First-principles data

[r2SCAN+rVV10] NbMoS2Se2 (Imm2), neutral vacant niobium site (next to 4 S and 2 Se), 24-atom cell: mean density of states in a window of roughly ±0.4 eV centred on EF = 0.269 states/eV per atom
[HSE12s] PdAu3Cu3Sn5 intermetallic (Cm): mean density of states in a window of roughly ±0.4 eV centred on EF = 0.312 states/eV per atom
[DFT-HSE06] Zr4CuP (P4/mcc), S substituting for P, 1 in 4: mean density of states in a window of roughly ±0.4 eV centred on EF = 0.644 states/eV per atom
[DFT-PBEsol] Ti5Ni7 intermetallic (P-3m1), palladium-on-nickel substitution (12-fold site), 1 in 21: mean density of states in a window of roughly ±0.4 eV centred on EF = 1.241 states/eV per atom
[GAM] orthorhombic Cu2GeSe3 (Imm2): mean density of states in a window of roughly ±0.4 eV centred on EF = 0.171 states/eV per atom
[DFT-PBEsol] HfZrCN (I-4m2), neutral hafnium-on-zirconium antisite (next to 4 C and 2 N), 32-atom cell: mean density of states in a window of roughly ±0.4 eV centred on EF = 0.238 states/eV per atom
[DFT-HSE06] α-polonium: mean density of states in a window of roughly ±0.4 eV centred on EF = 0.532 states/eV per atom, second-order elastic constant C44 = 2.53 GPa, ν_VRH = 0.425
[DFT-HSE06] Au3Cu5Sn8 (P-3m1), neutral Cu-on-Au antisite (site 1 of 2), 48-atom cell: mean density of states in a window of roughly ±0.4 eV centred on EF = 0.293 states/eV per atom
[DFT-HSE06] Sc3S4 (P-1), P substituting for S (4-fold site), 1 in 16: mean density of states in a window of roughly ±0.4 eV centred on EF = 0.218 states/eV per atom
[AM05] TaW4Ge2Si8 (I4/mmm), aluminum-on-silicon substitution (site 2 of 4), 12.5% Al: mean density of states in a window of roughly ±0.4 eV centred on EF = 0.244 states/eV per atom
[r2SCAN+SOC] TaNb7N4 (P3m1): mean density of states in a window of roughly ±0.4 eV centred on EF = 0.421 states/eV per atom
[BEEF-vdW] Cu6SnO8 (Fm-3m), neutral Sn interstitial, 30-atom cell: mean density of states in a window of roughly ±0.4 eV centred on EF = 0.485 states/eV per atom